Simulation summary

r²SCAN+rVV10 run on (11-20) rhombohedral LiZnSnSbO6 surface (R3, #146) (remark: a learned potential puts a cut that couldn't be used 0.78 J/m² lower) finished: electron affinity Eea calculated with a semilocal XC functional = 5.23 eV, semilocal IP = 7.99 eV
DFT-r2SCAN run on (11-20) rhombohedral Y3ScO6 surface (R3, #146) (remark: a learned potential puts a cut that couldn't be used 0.20 J/m² lower) finished: electron affinity Eea calculated with a semilocal XC functional = 1.24 eV, semilocal IP = 6.39 eV
r²SCAN+rVV10 run on orthorhombic In(SeO4)(OH) (P212121, #19), (010) surface plane finished: electron affinity Eea calculated with a semilocal XC functional = 5.16 eV, semilocal IP = 8.51 eV
r²SCAN+rVV10 run on Li6MgTe4 (R-3m), (01-15) surface finished: electron affinity Eea calculated with a semilocal XC functional = 1.91 eV, semilocal IP = 4.60 eV
r²SCAN+rVV10 run on (101) monoclinic Bi2In4S9 surface (P21/m, #11) finished: electron affinity Eea calculated with a semilocal XC functional = 3.29 eV, semilocal IP = 5.37 eV
r²SCAN+rVV10 run on (010) orthorhombic Cd3TeS2 surface (Fdd2, #43) finished: electron affinity Eea calculated with a semilocal XC functional = 4.76 eV, semilocal IP = 5.94 eV
r²SCAN+rVV10 run on (011) orthorhombic Pb2UO5 surface (Immm, #71) finished: electron affinity Eea calculated with a semilocal XC functional = 3.93 eV, semilocal IP = 5.84 eV
DFT-r2SCAN run on RbLiO (P63/mmc), (10-11) surface finished: electron affinity Eea calculated with a semilocal XC functional = -1.74 eV, semilocal IP = 1.26 eV